Calculated properties

| Crystal | Space group | Method | Result |
|---|---|---|---|
| 3R-MoSe2(0001) | R3m, No. 160 | r2SCAN+rVV10 | surface energy per unit area 0.2 J/m^2 |
| tetragonal Al4Bi2InSb3 | I-4m2, No. 119 | HSE06+D3 | calculated direct gap Eg^dir 1.16 eV; crystallographic density Dx 5.55 g/cm3; formation energy with respect to competing phases 45 meV per atom |